Simulation summary

crystal  case  theory  remark  ⁶⁹Ga isotropic hyperfine coupling [MHz]  ⁶⁹Ga anisotropic hyperfine parameter b (A∥ = a + 2b) [MHz]
alpha-GaN  Sc_Ga–V_Ga center, charge -2, spin 1/2, about C1 symmetry, nucleus: Ga with 4 N at 1.92 to 1.96 Å, 1.92 Å from the atom with the most spin, the higher in isotropic coupling's size of 2 such  DD-PBE0 on HSE06 geometries  the isotropic part lacks core polarization  -98.6  0.98
β-Ga2O3  Pd_Ga, charge -1, spin 1, on the Ga site with 6 O at a mean 2.00 Å, about Cs symmetry, nucleus: Ga with 4 O at 1.84 Å, 3.29 Å from the atom with the most spin  PBEsol on HSE06 geometries  the isotropic part lacks core polarization  -6.08  -0.41